{"compound": "Mn4Pd5Zn", "space_group": "P4/mmm", "method": "r2SCAN", "largest sphere-integrated spin magnetisation [μB]": 4.13}